| Crystal | Space group | System | Theory | Cell volume per atom [A^3/atom] |
|---|---|---|---|---|
| PbSnCdSe3 (lead tin cadmium selenide) | No. 107 | at 8 GPa | PET-MAD-S 1.6 (machine-learned potential) | 23.8 |